Ru(0001) with a quarter monolayer of atomic oxygen adsorbed at hcp hollows in a (2×2) arrangement, surface Ru atom (bonded to O and 9 Ru, and to Cl of the adsorbate; 1.1 Å below the adsorbate-free surface's top heavy atom; one of 4 alike) beside reacted Si(nPr)Cl3 (split into C3H7ClSi (on O and Ru) and 2 × Cl (on Ru)), coverage 0.99 per nm² by PBEsol ΔSCF on r²SCAN+rVV10 geometries (remark: its lab check passed, but had no case like this; other products may be lower) -> core-level Ru 3d5/2 binding energy (from the Fermi level, calibrated to one measured line) 280.09 eV, core-level Ru 3d5/2 binding-energy shift (relative to the substrate's own line) 0.10 eV